Simulation summary

At the DFT-PBEsol level, a Mg atom occupying an Al lattice site in AlSb (charge state -1) shows a distance from Mg to Sb (the 4 nearest Sb) of 2.74 Å and a stretching force constant between Mg and Sb (the 4 nearest Sb) of 4.2 eV/Å².